At the r2SCAN level, TiNbAlC [P63mc] shows an interband contribution to ε_2 at 0.5 eV of 26, an interband contribution to ε_2 at 0.75 eV of 31, an interband contribution to ε_2 at 1 eV of 31, an interband contribution to ε_2 at 1.25 eV of 26, an interband contribution to ε_2 at 1.5 eV of 22 and an interband contribution to ε_2 at 2 eV of 16.
At the r2SCAN level, Au6PtPd [P4/mmm] shows an interband contribution to ε_2 at 0.5 eV of 7.3, an interband contribution to ε_2 at 0.75 eV of 6.5, an interband contribution to ε_2 at 1 eV of 17, an interband contribution to ε_2 at 1.25 eV of 21, an interband contribution to ε_2 at 1.5 eV of 20 and an interband contribution to ε_2 at 2 eV of 13.
According to r2SCAN, Co2MoTa3 [Fmm2] has a magnitude of the Co quadrupole coupling constant of 13.5 MHz and a position of the highest-frequency peak in the cobalt NQR spectrum of 2.86 MHz.
According to r2SCAN shifted to the HSE06 gap, Eu2Si2O7 (europium disilicate) [P21/c] has a RI at 589 nm (along b) of 1.99, a n at 589 nm along the indicatrix axis 6° from the crystallographic c axis of 1.99 and a refractive index n for 589 nm light polarised nearly normal to the b–c plane of 2.14.
At the r2SCAN level, RuRh5B4 [C2/m] shows a modulus of rigidity (G) of 104 GPa, an elastic modulus of 276 GPa, a negative ratio of transverse to axial strain of 0.32, a mass per unit volume of 9.86 g cm⁻³, a bulk modulus B of 259 GPa and a universal anisotropy index A^U of 0.60.
According to HSE06, Co3VP4O16 [Pm] has a maximum absolute local magnetic moment on Co (atomic-sphere integration) of 3.11 μ_B, a maximum absolute local magnetic moment on V (atomic-sphere integration) of 0.78 μ_B and a maximum absolute local magnetic moment on O (atomic-sphere integration) of 0.17 μ_B.
At the r2SCAN level, Cs3InS3O12 [R3c] shows a ΔE_f of -1.87 eV/atom.
According to r2SCAN, NiAl2S4 [P4122] has a total magnetic moment per atom of 0.00 Bohr magnetons per atom.
At the r2SCAN with spin–orbit coupling level, Zr2HfCa3N6 [C2/m] shows a valence-band spin splitting of 0.00 meV, a spin-splitting parameter α of the valence band of 0.00 eV Å, a CB spin splitting of 0.00 meV and a k-linear conduction-band spin-splitting coefficient of 0.00 eV Å.
At the r2SCAN level, La2Ag3Zn4In [P-4m2] shows a K_0 of 74 GPa.
At the HSE06 level, MnSrF4 [Cmc21] shows a calculated minimum direct band gap of 5.00 eV.
At the r2SCAN level, Pd5Ba2B4 [C2/m] shows a small-sphere absorption in water over the 400–700 nm range of 15 μm²/μm³ and a small-sphere absorption in water over the 700–1350 nm range of 7.4 μm²/μm³.
According to r2SCAN+rVV10, Cs6WP4 [P63mc] has an electron density-of-states effective mass of 4.9 mₑ, a conduction-band effective DOS at 300 K of 2.7e+20 cm^-3, an energy separation to the next conduction band of 0.17 eV, a m_h of 1.6 mₑ, a m_dh* of 1.6 mₑ and an effective density of states in the valence band at 300 K of 5e+19 cm^-3.
According to r2SCAN, RuTiSr3O7 [I4mm] has a Sr 4d partial density of states at the Fermi level per eV per Sr atom of 0.015, a Ti 3d partial density of states at the Fermi level per eV per Ti atom of 0.029, a Ru 4d partial density of states at the Fermi level per eV per Ru atom of 0.86 and an O 2p partial density of states at the Fermi level per eV per O atom of 0.053.
At the r2SCAN+rVV10 level, CaCrC [P4/nmm] shows a total magnetic moment per atom of 0.00 Bohr magnetons per atom.
According to r2SCAN+U+rVV10 shifted to the HSE06 gap, VTiKBr6 [C2/c] has a static index of refraction (electronic only) of 1.87, an electronic contribution to the dielectric constant of 3.49, a real part of the complex refractive index at 589 nm of 2.00, an optical birefringence (λ → ∞) of 0.055, a birefringence at 589 nm of 0.145 and a direct absorption onset at α = 1 μm⁻¹ of 2.21 eV.
At the r2SCAN level, Pd7P3 [R-3] shows an unscreened plasma frequency of 2.92 eV, a Fermi velocity v_F (rms) of 3.70 ×10⁵ m/s, an electrical resistivity times electron MFP of 23.1 ×10⁻¹⁶ Ω m², a smallest intraband plasma frequency of 2.87 eV, a largest intraband plasma frequency of 3.01 eV and a best-axis ρλ of 21.8 ×10⁻¹⁶ Ω m².
At the r2SCAN+rVV10 level, AgNaKP [P21/m] shows a shortest Ag–P distance of 2.44 angstrom, a shortest Na–P distance of 2.96 angstrom and a shortest K–Na distance of 3.21 angstrom.
At the r2SCAN level, AgHf3N [Cmcm] shows a wavelength at the reflectance minimum of 690 nm and a reflectivity at the bottom of the spectral dip of 50 %.
At the r2SCAN level, AlCuY [P-62m] shows a small-sphere absorption in water over the 400–700 nm range of 17 μm²/μm³ and a small-sphere absorption in water over the 700–1350 nm range of 5.6 μm²/μm³.
According to r2SCAN, FeNiPt2 [P4/mmm] has a reflectance at 450 nm of 65 %, a reflectance at 550 nm of 65 %, a reflectance at 633 nm of 64 % and a reflectance at 650 nm of 64 %.
According to r2SCAN, U2AgNa3S6 [C2/m] has a mean atomic volume of 22.7 A^3/atom.
At the r2SCAN+rVV10 level, Sn3GeSe4 [Pm] shows a ΔE_f of -0.41 eV/atom.
At the HSE06 level, NpUCs2S4 [P2/m] shows a calculated band gap of 0.52 eV.
At the r2SCAN+U+rVV10 level, CuRbAsCl6 [C2] shows a ⟨V_Bader⟩(Rb) of 28.9 Å^3, a ⟨V_Bader⟩(Cu) of 10.9 Å^3, a ⟨V_Bader⟩(As) of 14.4 Å^3 and a ⟨V_Bader⟩(Cl) of 31.4 Å^3.
At the r2SCAN+U shifted to the HSE06 gap level, Sr2VF6 [P21/c] shows a static index of refraction (electronic only) of 1.50, an electronic contribution to the dielectric constant of 2.25, a real part of the complex refractive index at 589 nm of 1.51, an optical birefringence (λ → ∞) of 0.017, a birefringence at 589 nm of 0.018 and a reciprocal dispersive power of 78.
According to GW (G0W0@r2SCAN), CdMgTe2 [P-4m2] has a calculated band gap of 2.85 eV.
At the r2SCAN+rVV10 level, CsSbCl6 (cesium hexachloroantimonate(V)) [C2/c] shows an electron density-of-states effective mass of 2.0 mₑ, a conduction-band effective DOS at 300 K of 7.3e+19 cm^-3, an energy separation to the next conduction band of 0.00 eV, a m_h of 6.8 mₑ, a m_dh* of 7.2 mₑ and an effective density of states in the valence band at 300 K of 4.9e+20 cm^-3.
According to r2SCAN, Cr3MoHf2 [R-3m] has a K_0 of 108 GPa.
At the r2SCAN level, KRbCO3 [C2/c] shows an average net Bader charge per Rb atom of 0.87 e, an average net Bader charge per K atom of 0.87 e, an average net Bader charge per C atom of 2.31 e and an average net Bader charge per O atom of -1.35 e.
At the r2SCAN level, Ga8IrY2 [P4/mmm] shows a resistivity–mean free path product along the worst axis of 27.5 ×10⁻¹⁶ Ω m².
At the r2SCAN shifted to the HSE06 gap level, hexagonal nickel(II) selenide [P63/mmc] shows a n_⊥c (λ = 589 nm) of 5.74 and a RI at 589 nm (along c) of 5.61.